First-principles data

ZnIn10Al8SiP20 (100) [P1] was studied in r2SCAN+rVV10 (remark: may be polar), where its surface energy equals 1.19 J/m2.